A Ga atom (bonded to 5 O at 1.88 to 1.99 Å) in amorphous InGaZnO4 (a-InGaZnO4) (sample 2, generated by quenching, no defect introduced) was studied in r²SCAN (remark: such values missed their lab check; a learned potential made the glass), where its nuclear quadrupole coupling constant C_Q of ⁷¹Ga equals 28.3 MHz and its quadrupolar asymmetry equals 0.22.
Within HSE06 on r²SCAN geometries, a Ga atom (bonded to 5 O; 3.44 Å from the defect) at interstitial H (charge +1; as a hydroxyl; nearest metals Zn at 2.2 Å, In at 2.5 Å, In at 2.6 Å, In at 2.7 Å and In at 2.9 Å) in amorphous In-Ga-Zn oxide (In:Ga:Zn = 10:1:1) (remark: such values missed their lab check; a learned potential made the glass) is found to have a nuclear quadrupole coupling constant C_Q of ⁷¹Ga of -12.3 MHz.
A Ga atom (bonded to 5 O; to 4 O without the defect; 2.32 Å from the defect) at interstitial H (charge +1; as a hydroxyl; nearest metals Ga at 2.3 Å, Ga at 2.3 Å, Ga at 2.8 Å, Ga at 2.8 Å and Ga at 3.2 Å) in amorphous Ga2O3 (a-Ga2O3) was studied in HSE06 on r²SCAN geometries (remark: such values missed their lab check; a learned potential made the glass), where its nuclear quadrupole coupling constant C_Q of ⁷¹Ga equals -23.0 MHz.
A Ga atom (neighbours O at 1.86, 1.86, 1.90, 1.91 and 2.13 Å; nearest metal In at 2.99 Å; 3.01 Å from the defect) at an O vacancy (charge +2; the missing O was bonded to 1 In and 2 Ga; nearest metals Ga at 1.7 Å, Ga at 1.8 Å, In at 2.1 Å, Ga at 3.0 Å and Ga at 3.2 Å) in amorphous indium gallium oxide with an atomic In:Ga ratio of 1:1 was studied in LAK on r²SCAN geometries (remark: such values missed their lab check; a learned potential made the glass), where its nuclear quadrupole coupling constant C_Q of ⁷¹Ga equals 7.9 MHz and its quadrupolar asymmetry equals 0.78.
Within HSE06 on r²SCAN geometries, a Ga atom (bonded to 6 O; to 5 O without the defect; 3.95 Å from the defect) at an O vacancy holding one H (charge -1; as H on metal; the missing O was bonded to 3 In and 1 Ga; nearest metals Ga at 1.3 Å, In at 1.7 Å, In at 2.6 Å, In at 2.6 Å and In at 3.7 Å) in amorphous indium gallium oxide with an atomic In:Ga ratio of 3:1 (remark: such values missed their lab check; a learned potential made the glass; metals trap two of the electrons, and in HSE06 such forms are almost never as stable as charge +1) is found to have a nuclear quadrupole coupling constant C_Q of ⁷¹Ga of -4.6 MHz.
Within HSE06 on r²SCAN geometries, a Ga atom (bonded to 4 O at 1.80 to 1.89 Å) (the higher in coupling of 2 such) in amorphous In-Ga-Zn oxide (In:Ga:Zn = 2:2:1) (defect-free, quenched sample 4) (remark: such values missed their lab check; a learned potential made the glass) is found to have a nuclear quadrupole coupling constant C_Q of ⁷¹Ga of -17.3 MHz.
A Ga atom (bonded to 4 O at 1.80 to 1.89 Å) in amorphous indium gallium zinc oxide with an atomic ratio of In:Ga:Zn = 2:1:1 (sample 5, generated by quenching, no defect introduced) was studied in r²SCAN (remark: such values missed their lab check; a learned potential made the glass), where its nuclear quadrupole coupling constant C_Q of ⁷¹Ga equals -11.1 MHz and its quadrupolar asymmetry equals 0.71.
Within HSE06 on r²SCAN geometries, a Ga atom (bonded to 4 O; 3.88 Å from the defect) at an O vacancy holding one H (charge -1; as H on metal; the missing O was bonded to 2 In and 1 Ga; nearest metals Ga at 1.8 Å, In at 1.8 Å, In at 2.0 Å, Ga at 3.2 Å and Ga at 3.2 Å) in amorphous indium gallium zinc oxide with an atomic ratio of In:Ga:Zn = 1:3:2 (remark: such values missed their lab check; a learned potential made the glass; it may ionize in a larger cell; metals trap two of the electrons, and in HSE06 such forms are almost never as stable as charge +1; the sign means little, as η is near 1) is found to have a nuclear quadrupole coupling constant C_Q of ⁷¹Ga of 18.9 MHz.
Within LAK on r²SCAN geometries, a Ga atom (bonded to 4 O; 3.18 Å from the defect) at an O vacancy (charge 0; the missing O was bonded to 1 In and 2 Ga; nearest metals In at 1.1 Å, Ga at 1.5 Å, Ga at 3.2 Å, Ga at 3.3 Å and Ga at 3.4 Å) in amorphous In-Ga-Zn oxide (In:Ga:Zn = 1:4:1) (remark: such values missed their lab check; a learned potential made the glass; includes a lasting rearrangement of the glass) is found to have a nuclear quadrupole coupling constant C_Q of ⁷¹Ga of 22.1 MHz.
A Ga atom (bonded to 4 O; 3.92 Å from the defect) at an O vacancy holding one H (charge -1; as H on metal; the missing O was bonded to 3 Ga; nearest metals Ga at 1.6 Å, In at 1.8 Å, Ga at 2.1 Å, Ga at 3.1 Å and Ga at 3.4 Å) in amorphous indium gallium oxide with an atomic In:Ga ratio of 1:5 was studied in LAK on r²SCAN geometries (remark: such values missed their lab check; a learned potential made the glass; metals trap two of the electrons, and in HSE06 such forms are almost never as stable as charge +1), where its nuclear quadrupole coupling constant C_Q of ⁷¹Ga equals 9.3 MHz.
Within LAK on r²SCAN geometries, a Ga atom (bonded to 4 O; 3.98 Å from the defect) at an O vacancy holding one H (charge -1; as H on metal; the missing O was bonded to 1 In, 1 Ga and 2 Zn; nearest metals Zn at 1.6 Å, In at 2.0 Å, In at 2.2 Å, Zn at 2.3 Å and Ga at 3.0 Å) in amorphous indium gallium zinc oxide with an atomic ratio of In:Ga:Zn = 4:2:3 (remark: such values missed their lab check; a learned potential made the glass; it may ionize in a larger cell; metals trap two of the electrons, and in HSE06 such forms are almost never as stable as charge +1) is found to have a nuclear quadrupole coupling constant C_Q of ⁷¹Ga of -14.1 MHz.
A Ga atom (bonded to 4 O; 3.78 Å from the defect) at an O vacancy holding one H (charge -1; as H on metal; the missing O was bonded to 3 Ga; nearest metals Ga at 1.9 Å, Ga at 1.9 Å, Ga at 2.3 Å, Zn at 3.2 Å and Ga at 3.3 Å) in amorphous gallium zinc oxide with an atomic Ga:Zn ratio of 2:1 was studied in LAK on r²SCAN geometries (remark: such values missed their lab check; a learned potential made the glass; metals trap two of the electrons, and in HSE06 such forms are almost never as stable as charge +1), where its nuclear quadrupole coupling constant C_Q of ⁷¹Ga equals -14.6 MHz.